Computed values

amorphous 2:2:1 indium-gallium-zinc oxide, Zn atom (bonded to 4 O; 3.81 Å from the defect) at interstitial H (charge -1; as a hydroxyl; nearest metals Zn at 2.6 Å, In at 2.7 Å, In at 2.8 Å, In at 3.0 Å and Ga at 3.2 Å)
functional: LAK on r2SCAN geometries
remark: such values missed their lab check; a learned potential made the glass; metals trap two of the electrons, and in HSE06 such forms are almost never as stable as charge +1; includes a lasting rearrangement of the glass; the sign means little, as η is near 1
⁶⁷Zn C_Q: 10.2 MHz

amorphous 5:1:6 indium-gallium-zinc oxide, Zn atom (bonded to 4 O at 1.90 to 1.99 Å), defect-free, melt-quenched sample 2
functional: r2SCAN with semicore states
remark: such values missed their lab check; a learned potential made the glass
⁶⁷Zn C_Q: -15.5 MHz

amorphous 5:1:3 indium-gallium-zinc oxide, Zn atom (bonded to 5 O at 1.93 to 2.37 Å), defect-free, melt-quenched sample 2
functional: r2SCAN with semicore states
remark: such values missed their lab check; a learned potential made the glass
⁶⁷Zn C_Q: 16.6 MHz

amorphous 1:1:2 indium-gallium-zinc oxide, Zn atom (bonded to 5 O; 3.31 Å from the defect) at an O vacancy (charge 0; the missing O was bonded to 2 Ga and 1 Zn; nearest metals Ga at 1.5 Å, Ga at 1.8 Å, Ga at 3.2 Å, Zn at 3.3 Å and Zn at 3.4 Å)
functional: HSE06 on r2SCAN geometries
remark: such values missed their lab check; a learned potential made the glass; includes a lasting rearrangement of the glass
⁶⁷Zn C_Q: -24.4 MHz

a-InGaZnO4, Zn atom (bonded to 3 O and 1 H; to 4 O without the defect; 1.67 Å from the defect) at an O vacancy holding one H (charge +1; as H on metal; the missing O was bonded to 2 Ga and 1 Zn; nearest metals Zn at 2.2 Å, Ga at 2.2 Å, Ga at 2.4 Å, Zn at 2.8 Å and Ga at 3.2 Å)
functional: r²SCAN
remark: such values missed their lab check; a learned potential made the glass
⁶⁷Zn C_Q: 18.7 MHz
η (EFG): 0.71

amorphous 1:3:2 indium-gallium-zinc oxide, Zn atom (bonded to 4 O; to 5 O without the defect; 3.99 Å from the defect) at an O vacancy (charge 0; the missing O was bonded to 2 In and 1 Ga; nearest metals Ga at 1.6 Å, In at 1.7 Å, In at 2.2 Å, Zn at 2.7 Å and Ga at 2.7 Å)
functional: HSE06 on r2SCAN geometries
remark: such values missed their lab check; a learned potential made the glass
⁶⁷Zn C_Q: -24.5 MHz

amorphous ternary oxide containing gallium and zinc in a mole ratio of 1 to 2, Zn atom (bonded to 4 O at 1.93 to 2.05 Å), defect-free, melt-quenched sample 1
functional: r²SCAN
remark: such values missed their lab check; a learned potential made the glass
⁶⁷Zn C_Q: 20.6 MHz
η (EFG): 0.46

amorphous Ga-Zn oxide (Ga:Zn = 1:5), Zn atom (bonded to 4 O; 3.73 Å from the defect) at an O vacancy (charge +2; the missing O was bonded to 4 Zn; nearest metals Zn at 2.3 Å, Zn at 2.7 Å, Zn at 2.8 Å, Zn at 3.4 Å and Zn at 3.7 Å)
functional: r²SCAN
remark: such values missed their lab check; a learned potential made the glass
⁶⁷Zn C_Q: 20.4 MHz
η (EFG): 0.69

amorphous 1:1:4 indium-gallium-zinc oxide, Zn atom (bonded to 3 O and 1 H; to 4 O without the defect; 1.72 Å from the defect) at an O vacancy holding one H (charge -1; as H on metal; the missing O was bonded to 2 Ga and 1 Zn; nearest metals Ga at 1.8 Å, Zn at 1.9 Å, Ga at 2.7 Å, Ga at 3.1 Å and Ga at 3.4 Å)
functional: LAK on r2SCAN geometries
remark: such values missed their lab check; a learned potential made the glass; it may ionize in a larger cell; metals trap two of the electrons, and in HSE06 such forms are almost never as stable as charge +1
⁶⁷Zn C_Q: 20.5 MHz

amorphous 2:1:1 indium-gallium-zinc oxide, Zn atom (bonded to 4 O; 3.61 Å from the defect) at an O vacancy (charge +2; the missing O was bonded to 3 In and 1 Zn; nearest metals In at 2.4 Å, Zn at 2.5 Å, In at 2.6 Å, In at 2.6 Å and In at 3.4 Å)
functional: r²SCAN
remark: such values missed their lab check; a learned potential made the glass
⁶⁷Zn C_Q: 25.2 MHz
η (EFG): 0.88

amorphous 1:2:1 indium-gallium-zinc oxide, Zn atom (bonded to 4 O at 1.98 to 2.03 Å), defect-free, melt-quenched sample 3
functional: r2SCAN with semicore states
remark: such values missed their lab check; a learned potential made the glass
⁶⁷Zn C_Q: 27.4 MHz

amorphous ternary oxide containing indium and zinc in a mole ratio of 1 to 5, Zn atom (bonded to 4 O at 1.94 to 2.10 Å), defect-free, melt-quenched sample 2
functional: HSE06 on r2SCAN geometries
remark: such values missed their lab check; a learned potential made the glass; the sign means little, as η is near 1
⁶⁷Zn C_Q: -14.9 MHz